DFT results

Within DFT-PBEsol, CaMg5Se6 [C2/m] (ε_biax = -1% in the (100) plane) is found to have a static dielectric constant of 16.7. CdScAsS [R3m] was studied in DFT (r2SCAN), where its static dielectric constant equals 11.2. PbF4 [Fdd2] (keeping the ZrF4 lattice) was studied in DFT (r2SCAN), where its static dielectric constant equals 15.5. In2GaAl2N5 [I-4m2] was studied in DFT (r2SCAN), where its static dielectric constant equals 10.4. Within DFT-PBEsol, Al6PAs5 [C222] is found to have a static dielectric constant of 11.4. Within DFT-PBEsol, SrZnOTe [P63mc] (+1.5% (10-10) biaxial strain, out-of-plane dimension fixed) is found to have a static dielectric constant of 12.3. Within DFT (r2SCAN), monoclinic Ga2O3 (+2.4% (100) biaxial strain, out-of-plane dimension fixed) is found to have a static dielectric constant of 12.0. Measurements on unstrained Ga2O3 (β, monoclinic, C2/m) find a static permittivity of 10. Mg2CdZnO4 [I-42m] (+2.4% biaxial strain in the (001) plane, other dimensions held) was studied in r2SCAN+D3(BJ), where its static dielectric constant equals 7.9. Within DFT (r2SCAN), ordered KTe0.5S1.5 [Cc] is found to have a static dielectric constant of 6.6. Within DFT (r2SCAN), ordered ZnS0.8Se0.2 [R3m] is found to have a static dielectric constant of 8.8. KAuI2 [P63/mmc] was studied in DFT (r2SCAN), where its static dielectric constant equals 3.7. IrPTe [P213] was studied in SOGGA11, where its static dielectric constant equals 23.4.